Calculated properties

PET-OMat-S (machine-learned potential) predicts that the neutral V_Te defect in cadmium telluride CdTe in P3m1, No. 156 (Cd-rich environment, 36 atoms per supercell) has a defect formation energy of 1.57 eV.
DFT-PBEsol predicts that GeSi2O6 in C2, No. 5 has a calculated widest gap near the Fermi level of 4.674 eV and a calculated gap between filled and empty levels of 4.674 eV.
DFT-PBE predicts that the (110) surface of zinc-blende Si0.5Ge0.5 (7.8 Å thick hydrogen-passivated film) has an ionization potential of 4.33 eV.
PBE+D3(BJ) gives a two-dimensional crystal of MoSTe in R3m, No. 160 (1-layer-thick film) (remark: doubtful) an electron affinity of 3.27 eV.
PBE+D3(BJ) gives the As_Se defect (next to 3 W) in tantalum tungsten selenide TaWSe4 in P-6m2, No. 187 (1/16 substitution) (remark: doubtful) a density of states within about 0.4 eV of the Fermi level of 0.489 states/eV per atom.
r²SCAN+D3(BJ) predicts that the neutral V_Nb defect (next to 4 S and 2 Se) in NbSSe in Pm, No. 6 (relative to the pure elements, supercell of 36 atoms) has a defect formation energy of 5.24 eV.
DFT-PBEsol predicts that the (11-20) surface of NiAs-type CrSb (4.0 Å slab) has a work function of 5.15 eV.
DFT-HSE06 gives the (111) surface of diamond-cubic Ge in Fd-3m (16.6 Å film, hydrogen-capped) a calculated band gap of 0.84 eV.
DFT-PBEsol predicts that the neutral V_Ge defect (site 5 of 9) in ordered Ge0.9Sn0.1 in R3m, No. 160 (Sn-rich environment, 30 atoms per supercell) (remark: doubtful) has a defect formation energy of 2.47 eV.
DFT-HSE06 predicts that PbMnCl2I2 in P2/m (remark: doubtful: the step to a band edge, which was taken from another method's bands, may not hold here) has a calculated band gap of 3.30 eV.
DFT (LDA) gives the As_Sn defect in hexagonal diamond Sn (with 2.78% arsenic) a density of states within about 0.4 eV of the Fermi level of 0.164 states/eV per atom.
optB88-vdW gives a sheet of ZrSnS4 in P2/m (3 layers) a work function of 6.66 eV.
DFT-r2SCAN predicts that the (010) surface of ordered TaAs0.5P0.5 in Imm2, No. 44 (10.1 Å slab) (remark: doubtful: it includes the strain energy of another functional's geometry) has a surface energy of 2.73 J/m².
DFT-PBEsol predicts that the (110) surface of intermetallic LiMg2Ga in Fm-3m, No. 225 (6.9 Å slab) (remark: doubtful: it includes the strain energy of another functional's geometry) has a surface energy of 0.77 J/m².
vdW-DF-C09 predicts that a two-dimensional crystal of ordered Mg0.5Zn0.5I2 in P2/m, No. 10 (1-layer-thick film) has an ionization potential of 6.24 eV.
DFT-r2SCAN gives the (001) surface of NiSbS in P213 (8.8 Å film) a work function of 4.70 eV.